{"compound": "Pt-Cu-Al compound Pt4CuAl10", "space_group": "I4/mmm", "system": "uniaxial strain ε = +2.4% along [110]", "method": "DFT (PBE)", "V/N [Å³ per atom]": 17.4}
{"compound": "lanthanum iron aluminum oxide (La2FeAlO6)", "space_group": "P4/mmm", "system": "at 12 gigapascals", "method": "DFT (PBE)", "V/N [Å³ per atom]": 10.7}
{"compound": "lithium vanadium niobium oxide (Li2VNbO6)", "space_group": "R-3", "method": "DFT (PBE)", "V/N [Å³ per atom]": 10.1}
{"compound": "calcium tin selenide (CaSnSe2)", "space_group": "R-3m", "system": "(11-20) plane strained biaxially by +2.25%", "method": "DFT (PBE)", "V/N [Å³ per atom]": 28.5}
{"compound": "ordered Sn0.5625Si0.4375", "space_group": "Cm", "system": "(001) plane strained biaxially by +3.6%", "method": "DFT-LDA", "V/N [Å³ per atom]": 27.6}
{"compound": "niobium carbide (Nb5C6)", "space_group": "P6_3/mcm", "method": "DFT (PBEsol)", "V/N [Å³ per atom]": 11.7}
{"compound": "cadmium zinc platinum fluoride (CdZnPt2F12)", "space_group": "P-1", "method": "DFT (PBE)", "V/N [Å³ per atom]": 14.2}
{"compound": "Cd3Zn3S5Se", "space_group": "Cm", "system": "(001) plane strained biaxially by -0.5%", "method": "PET-OMAD-S (machine-learned potential)", "V/N [Å³ per atom]": 22.3}